Computed values

| compound | theory | total energy with respect to the P212121 structure [meV per atom] |
|---|---|---|
| delta-UO3 | LDA+U | 42.14 |